- NbI3 [C2/m, no. 12]: r²SCAN+rVV10 bulk modulus K 14 GPa
- KSH [P21/m]: r2SCAN bulk modulus K 16 GPa